1. LaYO4 (#8): DFT-PBEsol (remark: without LO-TO splitting) top optical phonon 840 cm-1
2. Pb3SnSe4 (C2/m), (010) surface, 4.3 Å film: DFT (r2SCAN) surface energy 0.20 J/m2